First-principles data

Compound & Symmetry & System & Method & Remark & Result \\
\hline
Al4 As2 Ga1 P3 & Imm2, #44 & (100) facet, 4.0 Å film & PBE0@PBE & - & computed smallest direct gap 3.523 eV \\
half-Heusler LuNiSb & F-43m & (110) surface, 10.9 Å film & optB88-vdW & doubtful: it includes the strain energy of another functional's geometry & surface energy 1.44 J/m² \\
K3P & P63/mmc & (0001) surface, 20.3 Å film & r²SCAN & - & ionization energy 2.06 eV \\
Ga1 In1 O6 Sc2 & Cm, #8 & neutral gallium antisite on the scandium site (Ga_Sc) (site 2 of 2), 30-atom cell & r²SCAN & - & mean outward shift of the defect site's first shell of neighbours -0.035 Å; largest shift of a host atom 0.325 Å \\